Calculated properties

the study of doping limits (r2SCAN, against HSE06's band edges) predicts that MgSnN2 [Pna21] has an n-type pinning energy below the CBM of -0.55 eV and a p-type pinning energy relative to the VBM of 1.16 eV.

the study of doping limits (r2SCAN, against HSE06's band edges) gives rhombohedral magnesium orthovanadate [R3̄m] an n-type pinning energy below the CBM of 0.51 eV and a p-type pinning energy relative to the VBM of 2.44 eV.

the study of doping limits (r2SCAN+rVV10, against HSE06's band edges) predicts that rhombohedral YInSe₃ [R3m] has an n-type pinning energy below the CBM of -0.42 eV and a p-type pinning energy relative to the VBM of 0.38 eV.

the study of doping limits (r2SCAN, against HSE06's band edges) gives orthorhombic Cu₂SiO₃ [Cmc2₁] an n-type pinning energy below the CBM of 1.658 eV and a p-type pinning energy relative to the VBM of -0.93 eV.

the study of doping limits (r2SCAN, against HSE06's band edges) gives ZnHfN2 [P3m1] an n-type pinning energy below the CBM of 1.11 eV, a p-type pinning energy relative to the VBM of 1.19 eV and a min(n-type doping limit below CBM, p-type doping limit above VBM) of 1.11 eV.

the study of doping limits (r2SCAN+rVV10, against HSE06's band edges) gives tetragonal Ag₂MgSiTe₄ [I4̄2m] an n-type pinning energy below the CBM of 0.877 eV and a p-type pinning energy relative to the VBM of 0.11 eV.

the study of doping limits (r2SCAN, against HSE06's band edges) gives Na2PdSe2 [Cmc21] an n-type pinning energy below the CBM of -0.17 eV and a p-type pinning energy relative to the VBM of -0.53 eV.

the study of doping limits (r2SCAN, against HSE06's band edges) gives hexagonal La₃AgSiS₇ [P6₃] an n-type pinning energy below the CBM of 0.91 eV.

the study of doping limits (r2SCAN+rVV10, against HSE06's band edges) gives trigonal Sn₂Sb₂Te₅ [P3̄m1] an n-type pinning energy below the CBM of 0.50 eV and a p-type pinning energy relative to the VBM of -0.28 eV.

the study of doping limits (r2SCAN, against HSE06's band edges) gives tetragonal Ga₄GeSb₂Se [I4̄2m] an n-type pinning energy below the CBM of 0.36 eV and a p-type pinning energy relative to the VBM of 0.09 eV.

the study of doping limits (r2SCAN, against HSE06's band edges) gives trigonal Ba₅Nb₄O₁₅ [P3̄m1] an n-type pinning energy below the CBM of -0.065 eV and a p-type pinning energy relative to the VBM of 1.41 eV.

the study of doping limits (r2SCAN+rVV10, against HSE06's band edges) predicts that BiCuTe2 [Pnma] has an n-type pinning energy below the CBM of 0.25 eV and a p-type pinning energy relative to the VBM of -0.20 eV.

the study of doping limits (r2SCAN+rVV10, against HSE06's band edges) gives trigonal SrCa₂P₂ [P3̄m1] an n-type pinning energy below the CBM of -0.49 eV, a p-type pinning energy relative to the VBM of 0.50 eV and a larger of the doping-limit offsets EC − E_lim(n) and E_lim(p) − EV of 0.50 eV.

the study of doping limits (r2SCAN, against HSE06's band edges) predicts that tetragonal CuHg₂BS₄ [I4̄] has an n-type pinning energy below the CBM of 0.46 eV, a p-type pinning energy relative to the VBM of 0.12 eV and a larger of the doping-limit offsets EC − E_lim(n) and E_lim(p) − EV of 0.46 eV.

the study of doping limits (r2SCAN, against HSE06's band edges) predicts that tetragonal Li₂HgSiTe₄ [I4̄2m] has an n-type pinning energy below the CBM of 0.40 eV and a p-type pinning energy relative to the VBM of 0.75 eV.

the study of doping limits (r2SCAN, against HSE06's band edges) predicts that tetragonal MgGa₂SnN₄ [I4̄2m] has an n-type pinning energy below the CBM of 0.24 eV and a p-type pinning energy relative to the VBM of 1.48 eV.